DFT results

| Compound | Space group | Theory | Lattice constant a [Å] | Length of lattice vector c [Å] | Density ρ [g/cm3] | Mean nearest-neighbour (NN) spacing [Å] | Average distance between O and its 2 nearest neighbours [Å] |
|---|---|---|---|---|---|---|---|
| tetragonal ordered Ge₀.₅Si₀.₅O₂ | I-4, No. 82 | r²SCAN | 4.968 | 7.455 | 2.973 | 1.641 | 1.680 |